| Crystal | Method | Shortest bond from adsorbate N to surface Co [Å] | N-H bond length within the adsorbate [Å] |
|---|---|---|---|
| Co(0001) with adsorbed NH3 | rev-vdW-DF2 | 2.08 | 1.02 |